DFT results

HSE06 gives the complex formed by Zr-site Ta and O-site Cl (TaZr–ClO) in baddeleyite (ZrO₂) (lowest formation energy configuration for each q) (remark: the supercell may bias an open shell's anisotropy; not checked against measurements) a slope of the defect formation energy versus biaxial strain in the (001) plane (tensile positive) for charge state 0 of -203 meV/% and a dE_f/dε (uniaxial stress ∥ [100], tensile ε > 0, q = 0) of -22 meV/%.
HSE06 gives the complex formed by interstitial Cu and O-site C (Cuᵢ–C_O) in sapphire (Al₂O₃) (lowest formation energy configuration for each q) (remark: the spin is unsure; the supercell may bias an open shell's anisotropy; not checked against measurements) a biaxial strain coefficient of the formation energy ((001) plane, tensile strain positive) in charge state +1, Fermi energy at the valence-band maximum of -127 meV/%, a lowest slope of formation energy vs. tensile strain among defect orientations, uniaxial stress along [100], charge +1, Fermi level at the valence band maximum of -54 meV/% and a maximum strain derivative of the defect formation energy over orientations, uniaxial tension along [100], charge state +1, Fermi level at the VBM of -34 meV/%.
r2SCAN gives the complex formed by Ga-site Fe and Ga-site Ca (FeGa–CaGa) in monoclinic Ga₂O₃ (lowest formation energy configuration for each q) (remark: the supercell may bias an open shell's anisotropy; not checked against measurements) a biaxial strain coefficient of the formation energy ((001) plane, tensile strain positive) in charge state +1, Fermi energy at the valence-band maximum of -161 meV/% and a formation energy change per unit tensile strain under [100] uniaxial stress, q = +1, EF at the valence band maximum of -22 meV/%.
r2SCAN gives the complex formed by a missing O atom and Si-site Zr (VO–ZrSi) in low quartz (SiO₂) (lowest formation energy configuration for each q) (remark: the supercell may bias an open shell's anisotropy; not checked against measurements) a biaxial strain coefficient of the formation energy ((001) plane, tensile strain positive) in charge state -1, Fermi energy at the valence-band maximum of -73 meV/%, a lowest slope of formation energy vs. tensile strain among defect orientations, uniaxial stress along [100], charge -1, Fermi level at the valence band maximum of -54 meV/% and a maximum strain derivative of the defect formation energy over orientations, uniaxial tension along [100], charge state -1, Fermi level at the VBM of -6 meV/%.
DD-r2SCAN predicts that La on Hf's site next to Ta on Hf's site in HfO2 (Pca21) (in its lowest form at each charge) (remark: the supercell may bias an open shell's anisotropy; not checked against measurements) has a biaxial strain coefficient of the formation energy ((001) plane, tensile strain positive) in charge state -3, Fermi energy at the valence-band maximum of -226 meV/% and a formation energy change per unit tensile strain under [100] uniaxial stress, q = -3, EF at the valence band maximum of -31 meV/%.